Simulation summary

Sn<sub>2</sub>GeSi (#156) | GGA-PBE | lattice constant a 4.283 Å | lattice constant c 7.257 Å
GaAlNP (#156), lead incorporated on the gallium sublattice (next to 4 N), x_Pb = 25% | GGA-PBEsol | lattice constant a 3.497 Å | lattice constant c 12.31 Å | mean distance from the doped site to its 4 nearest neighbours 2.474 Å | change in volume per atom 7.209 %
rock-salt MgSe (Fm-3m), neutral Mg vacancy, 32-atom cell | GGA-PBEsol | calculated widest gap near the Fermi level 1.686 eV | calculated gap between filled and empty levels 0.000 eV; vs experimental value: undoped MgSe (zinc blende, F-43m): band gap 4.05 eV (300 K)
TaNbP<sub>2</sub> (#7) | r²SCAN | mean distance from Nb to its 6 nearest neighbours 2.537 Å | mean distance from Ta to its 6 nearest neighbours 2.536 Å
MoWO<sub>6</sub> (#2) | PET-OMat-S (machine-learned potential) (remark: doubtful) | energy of mixing from WO3 and MoO3 in the P21/c structure 21.86 meV/atom
InGa<sub>2</sub>As<sub>3</sub> (#156), neutral gallium on the arsenic site (site 3 of 6), supercell of 36 atoms | PBE+D3 (remark: doubtful: the moment doesn't fit the electron count, so bands are partly filled on this k-mesh) | calculated gap between filled and empty levels 0.000 eV
Ge2SiC (P3m1), (11-20) surface, 8.8 Å film | DFT-LDA (remark: doubtful: the gap is so narrow that the bands may be crossed or inverted) | calculated smallest direct gap 0.162 eV
IrCoNiAl3 (P4mm), neutral Co vacancy, 24-atom cell, from the pure elements | PET-OMat-S (machine-learned potential) | formation energy 1.20 eV